DFT results

Within DFT (PBEsol), ZnAl$_2$S$_2$Se$_2$ (Cmm2, #35) (remark: doubtful: it includes the strain energy of another functional's geometry) is found to have a formation enthalpy of -0.89 eV atom⁻¹.